[EAM (force field)] Ni2Co4PdPt (Pm): energy of mixing ΔE_mix (reference states: NiCo2Pd and NiCo2Pt, both in space group P3m1) = 14.4 meV/atom
[HSE12s] Ni4Co8PdPt3 (P3m1) (remark: doubtful: it includes the strain energy of another functional's geometry): energy of mixing ΔE_mix (reference states: NiCo2Pd and NiCo2Pt, both in space group P3m1) = -37.17 meV/atom